Mg2Cr3TiS8 (space group R-3m) by r²SCAN -> mass-specific isochoric heat capacity at 298 K 0.603 kJ/(kg K)
Al2CuAgSe4 (space group I-42m) by r²SCAN -> mass-specific isochoric heat capacity at 298 K 0.341 kJ/(kg K)
AsOF (space group Cc) by r2SCAN+rVV10 -> mass-specific isochoric heat capacity at 298 K 0.537 kJ/(kg K)
CaMg2(PO4)2 (space group P-3) by r²SCAN -> mass-specific isochoric heat capacity at 298 K 0.766 kJ/(kg K)
Al5C3N (space group P63mc) by r²SCAN -> mass-specific isochoric heat capacity at 298 K 0.785 kJ/(kg K)
Ag6TaVS8 (space group P-4m2) by r2SCAN+rVV10 -> mass-specific isochoric heat capacity at 298 K 0.320 kJ/(kg K)
DyCsS2 (space group R-3m) by r2SCAN+rVV10 -> mass-specific isochoric heat capacity at 298 K 0.262 kJ/(kg K)
Ge3F8 (space group P21/c) by r2SCAN+rVV10 -> mass-specific isochoric heat capacity at 298 K 0.621 kJ/(kg K)
dicalcium aluminate (space group Fmmm) by r²SCAN -> mass-specific isochoric heat capacity at 298 K 0.760 kJ/(kg K)
olivine-type lithium tetrachlorozincate by r²SCAN -> mass-specific isochoric heat capacity at 298 K 0.734 kJ/(kg K)
PrVO4 (space group I41/amd) by r²SCAN -> mass-specific isochoric heat capacity at 298 K 0.437 kJ/(kg K)
copper aluminum ditelluride (space group Pm) by r2SCAN+rVV10 -> mass-specific isochoric heat capacity at 298 K 0.273 kJ/(kg K)
AlSiO3 (space group P-31m) by r²SCAN -> mass-specific isochoric heat capacity at 298 K 0.741 kJ/(kg K)
ordered CdTe0.25Se0.75 (space group R3m) by r2SCAN+rVV10 -> mass-specific isochoric heat capacity at 298 K 0.237 kJ/(kg K)
Ba5TeSe4 (space group Immm) by r2SCAN+rVV10 -> mass-specific isochoric heat capacity at 298 K 0.217 kJ/(kg K)
ScCuSrSe2S (space group Cmcm) by r²SCAN -> mass-specific isochoric heat capacity at 298 K 0.367 kJ/(kg K)